DFT results

formula; space group; theory; result
Mg2Pt3Al9; Cmcm; DFT-r2SCAN; "interband ε2 (3 eV) 21; interband ε2 (5 eV) 6.7"
Mg14ZnAl; Amm2; DFT-r2SCAN; "electrons per atom (filled shells, Zn 3d) 10; band centre from the Fermi level (filled shells, Zn 3d) -7.45 eV; electrons per atom (filled shells, Al 3p) 3.5; band centre from the Fermi level (filled shells, Al 3p) -2.75 eV"